When a surface Ti atom (bonded to 8 Si, and to Si of the adsorbate; level with the adsorbate-free surface's top heavy atom; one of 2 alike) beside reacted SiCl2 (split into Si (on Si and Ti) and 2 × Cl (on Ti)) on bare (001) surface of C54-TiSi2 (at a coverage of 0.64/nm²) is calculated with RPBE ΔSCF on r2SCAN+rVV10 geometries (remark: its lab check passed, but had no case like this; the thin slab distorts; the surface is metastable, as it has a lower form; its calibration, in a metal, may not carry over; other products may be lower), the E_B(Ti 2p3/2) (E_F = 0, calibrated to one experimental line) is 453.89 eV.

When a surface Ti atom (bonded to 5 O, and to O of the adsorbate; 0.8 Å below the adsorbate-free surface's top heavy atom) beside intact adsorbed CoCp(CO)2 on pristine (101) facet of anatase TiO2 (at a coverage of 0.86/nm²) is calculated with HSE06 ΔSCF on r2SCAN+rVV10 geometries (remark: its lab check passed, but had no case like this; its calibration, in a metal, may not carry over; less sure, as electrons probably drifted into a level that the hole pulls down; less sure for a transition metal in a compound), the BE(Ti 2p3/2) relative to E_vac of the surface prior to adsorption (single-line experimental calibration) is 463.44 eV.

When a surface Ti atom (bonded to 3 N, and to 2 O of the adsorbate; 0.8 Å above the adsorbate-free surface's top heavy atom) beside intact adsorbed O2 on TiN(111), with a full layer of NH in the places of the next N (coverage 1.08 per nm²) is calculated with RPBE ΔSCF on r2SCAN+rVV10 geometries (remark: its lab check passed, but had no case like this; an idealized termination; its calibration, in a metal, may not carry over; a bond of the surface opens), the E_B(Ti 2p3/2) (E_F = 0, calibrated to one experimental line) is 455.50 eV.

When a surface Ti atom (bonded to 10 Ti, and to C, O and Co of the adsorbate; 0.3 Å below the adsorbate-free surface's top heavy atom) beside the adsorbed product of the step CoCp(CO)2 → Co(C5H5)(CO)* + CO* on bare Ti(0001) (coverage 0.84 per nm²) is calculated with PBEsol ΔSCF on r2SCAN+rVV10 geometries (remark: its lab check passed, but had no case like this; the product may have lower forms), the E_B(Ti 2p3/2) (E_F = 0, calibrated to one experimental line) is 453.57 eV and the ΔE_B(Ti 2p3/2) relative to the substrate line is -0.17 eV.